{"compound": "Ba2RhZn", "space_group": "R3m", "method": "r2SCAN+rVV10", "colour CIELAB (L*)": 73, "colour CIELAB (a*)": -3, "colour CIELAB (b*)": -4, "colour CIELAB (C*)": 4}
{"compound": "orthorhombic LiAgHgBr4", "space_group": "Imma, #74", "method": "r2SCAN+rVV10", "distance to the next valence band [eV]": 0.00}
{"compound": "Pt6SnTe2", "space_group": "I4mm", "method": "DFT-r2SCAN", "mean Bader basin volume (Pt) [Å³]": 18.5, "mean Bader basin volume (Sn) [Å³]": 13.7, "mean Bader basin volume (Te) [Å³]": 23.6}
{"compound": "Sr2AgAu2", "space_group": "Immm", "method": "DFT-r2SCAN", "permittivity at 633 nm (ε1)": -9.9, "permittivity at 633 nm (ε2)": 9.7}
{"compound": "EuPd2", "space_group": "Fd-3m", "method": "DFT-r2SCAN", "shear modulus [GPa]": 39.0, "Young's modulus [GPa]": 104, "Poisson ratio": 0.33, "density [g/cm³]": 10.4, "hydrostatic bulk modulus [GPa]": 103, "universal anisotropy index": 0.36}
{"compound": "monoclinic Y3Zr2TaN6", "space_group": "C2/m, #12", "method": "DFT-r2SCAN", "daylight through a 10 nm film [%]": 78, "width of hyperbolic range [eV]": 0.00, "mean interband ε2 from 800 to 2500 nm": 23}
{"compound": "La2IrAu3Al4", "space_group": "P-4m2", "method": "DFT-r2SCAN", "unscreened plasma energy of free electrons [eV]": 4.08, "least unscreened plasma energy over polarisations [eV]": 2.30, "lowest plasmon [eV]": 13.06, "plasmonic quality −ε1/ε2 at 633 nm": 0.23, "sunlight absorbed by an opaque piece [%]": 39, "daylight through a 10 nm film [%]": 30}
{"compound": "tetragonal Sc2Cu2In", "space_group": "P42/mnm, #136", "method": "DFT-r2SCAN", "formation energy [eV/atom]": -0.42}
{"compound": "tetragonal Sr5Sn2Bi", "space_group": "I4/mcm, #140", "method": "DFT-r2SCAN", "elastic constant (C11) [GPa]": 66.4, "elastic constant (C12) [GPa]": 14.7, "elastic constant (C13) [GPa]": 17.4, "elastic constant (C33) [GPa]": 41.1, "elastic constant (C44) [GPa]": 23.2, "elastic constant (C66) [GPa]": 27.1}
{"compound": "HfZr5Ga3", "space_group": "P63/mcm", "method": "DFT-r2SCAN", "field gradient Vzz (Hf) [×10²¹ V/m²]": 3.17, "field gradient's asymmetry (Hf)": 0.00, "quadrupole coupling size (Hf) [MHz]": 259, "highest NQR line (Hf) [MHz]": 55.4, "field gradient Vzz (Ga) [×10²¹ V/m²]": 1.59, "field gradient's asymmetry (Ga)": 0.77}
{"compound": "hexagonal Pt3Tl2", "space_group": "P63/mmc, #194", "method": "DFT-r2SCAN", "colour CIELAB (L*)": 84, "colour CIELAB (a*)": -3, "colour CIELAB (b*)": 4, "colour CIELAB (C*)": 5}
{"compound": "ZrV6Ga6", "space_group": "Immm", "method": "DFT-r2SCAN", "nearest neighbours (V–V) [Å]": 2.56, "nearest neighbours (V–Ga) [Å]": 2.62, "nearest neighbours (Zr–Ga) [Å]": 2.80}
{"compound": "orthorhombic La4PdAg3", "space_group": "Pmm2, #25", "method": "DFT-r2SCAN", "elastic constant (C44) [GPa]": 14.2, "elastic constant (C55) [GPa]": 2.6, "elastic constant (C66) [GPa]": 16.6}
{"compound": "BiFeO4", "space_group": "I41/a", "method": "r2SCAN+U", "largest spin moment within a sphere [μB]": 3.83}
{"compound": "BaPd2Ge", "space_group": "Cmcm", "method": "DFT-r2SCAN", "permittivity at 633 nm (ε1)": 1.9, "permittivity at 633 nm (ε2)": 11}
{"compound": "cubic Ni5PtSe8", "space_group": "F-43m, #216", "method": "DFT-r2SCAN", "states at Fermi level with spin-orbit coupling [per eV per atom]": 0.48}